reaction O2* → 2 O* on Ru(0001) precovered with 1.3 dmbd per nm², 1.59 nm² cell, dmbd: 2,3-dimethylbutadiene
functional: harmonic transition-state theory on optB88-vdW//rev-vdW-DF2
remark: the same calculation in rev-vdW-DF2 missed its lab check on clean surfaces' barriers; an adsorbed state may be short-lived
log₁₀ of the forward rate constant k_f (s⁻¹) at 200 °C: 13.0
log₁₀ of the forward rate constant k_f (s⁻¹) at 300 °C: 13.1
log₁₀ of the forward rate constant k_f (s⁻¹) at 400 °C: 13.1